Simulation summary

tetragonal Co3 Gd2 Ge4 Os1 (P4̄m2) / PBE+U / largest atomic spin magnetic moment: 6.910 μ_B